TiCoPtGa in I-4m2, (100) surface, 7.7 Å film
functional: DFT-PBEsol
specific surface energy: 2.35 J/m²

CaLa2As2 in P4/mbm, (100) surface, 4.0 Å film
functional: DFT-HSE06
remark: doubtful: it includes the strain energy of another functional's geometry
specific surface energy: 1.24 J/m²